Q: What does vdW-DF3-opt1 give for hexagonal VCoGe (P6_3/mmc) (-1.6% biaxial strain in the (0001) plane)?
A: The atomic volume is 11.9 Å³ per atom.

Task: estimate the PBEsol result for cubic Ti3In (Pm-3n).
Answer: mass density 6.173 g/cm^3, mean nearest-neighbour distance 2.667 Å, a 5.180 Å and mean distance between the indium site and the 12 closest atoms 2.896 Å

Q: What does PBEsol give for orthorhombic Ca2VO3 (Immm)?
A: The magnetic moment per atom is 0.00 Bohr magnetons per atom.

Task: estimate the HSE06 result for tetragonal MgGeP2 (I-42d) (+2.4% uniaxial strain along [001], other dimensions held).
Answer: calculated band gap 2.28 eV
In the lab, unstrained MgGeP2 (sphalerite, F-43m) shows a band gap of 2.0 eV.